Calculated properties

| Compound | Space group | Method | Result |
|---|---|---|---|
| Al3LuSc2O9 | P3m1, No. 156 | DFT-HSE06 | mass density 4.581 g/cm3; ⟨d_NN⟩ 1.905 Å; a 3.171 Å; c-axis length 20.39 Å; average of the 7 shortest interatomic distances from the Al site 2.343 Å |
| Zr2PtS6 | P-3m1, No. 164 | r2SCAN+D3(BJ) | mass density 4.953 g/cm3; ⟨d_NN⟩ 2.503 Å; a 3.621 Å; c-axis length 16.83 Å; average of the 6 shortest interatomic distances from the Zr site 2.552 Å |
| VMo2O8 | P-3m1 | DFT-PBEsol | mass density 3.705 g/cm3; ⟨d_NN⟩ 1.770 Å; a 5.565 Å; c-axis length 6.197 Å; average of the 6 shortest interatomic distances from the V site 1.881 Å |
| Ti5Ni6Cu | Immm, No. 71 | DFT-r2SCAN | mass density 6.974 g/cm3; ⟨d_NN⟩ 2.492 Å; a 4.164 Å; length of lattice vector b 6.048 Å; c-axis length 12.39 Å; d_avg (Ni site to first-shell neighbours) 2.728 Å |